Computed values

compound, space group, system, functional, remark, result
NaYBi2MgI12, P312, Pb substituting for Bi (Pb_Bi), "the study of a defect (r2SCAN+rVV10, against HSE06's band edges)", -, "E_form (mid-gap Fermi level, growth conditions favoring the defect) 0.37 eV"
Al2Te5, C2/c, -, r2SCAN+rVV10, -, density ρ 4.81 g/cm³; E_compound − E_competing phases 16 meV atom⁻¹; atomisation energy per atom 3.23 eV/atom
Ge2SiO6, Ibam, -, hybrid DFT (HSE06), -, "computed smallest direct band-gap energy Eg,dir 5.96 eV; density ρ 3.21 g/cm³; E_compound − E_competing phases 34 meV atom⁻¹"
Ba4SbI5, C2/m, -, HSEsol, -, "computed smallest direct band-gap energy Eg,dir 1.93 eV; computed Eg^SOC 1.79 eV; density ρ 4.41 g/cm³; E_compound − E_competing phases 21 meV atom⁻¹"
CaPbV2O8, Pnnm, -, r2SCAN+U, -, enthalpy of formation -2.27 eV/atom
FeAsO3(SO4), P-3, -, r2SCAN+U+rVV10, -, net spin moment 0.00 μB/atom
MgZn3O4, P-4m2, -, "the study of doping limits (r2SCAN, against HSE06's band edges)", -, p-type doping limit above the VBM 0.17 eV; n-type doping limit below the CBM -1.60 eV
Zn8Ga4TaSb3N16, P1, (010) slab, DFT (r2SCAN), -, E_surf 1.38 J m⁻²
CaHf15C8N8, Pm, -, DFT (LDA), -, net spin moment 0.00 μB/atom
K2PdTe2, Immm, -, r2SCAN+rVV10, -, enthalpy of formation -0.93 eV/atom
Cs2SiAs2, Ibam, -, hybrid DFT (HSE06), -, computed energy band gap 1.78 eV
Rb2PrTe2I, P-3m1, -, r2SCAN+rVV10, 4f moments left out, net spin moment 0.00 μB/atom
Er4Os7Ge6, Im-3m, -, DFT (r2SCAN), 4f moments left out, net spin moment 0.00 μB/atom
Sr2AgGe3(PO4)6, P1, -, r2SCANh, -, enthalpy of formation -2.31 eV/atom
La5Si4, P6/mmm, compare: mixture, RPBE against the same mixture relaxed again, -, RPBE energy relative to the mixture of competing phases 11 meV atom⁻¹
MgHfO3 (magnesium hafnate), R3c, -, PBE0, -, net spin moment 0.00 μB/atom